Computed values

formula, space group, case, method, remark, ¹⁰⁷Ag dipolar hyperfine coupling T (A_∥ = a_iso + 2T) [MHz]
InGaZnO4, P2/m, "Ag on Ga's site, Ga and Zn ordered in rows, charge +1, spin 1/2, about Cs symmetry, nucleus: Ag with 5 O at 1.97 to 2.25 Å, part of the defect, 2.25 Å from the atom with the most spin", DD-PBE0 on HSE06 geometries, "transition-metal guests' couplings missed their lab check; the orbital term is left out, and may be large", -12.0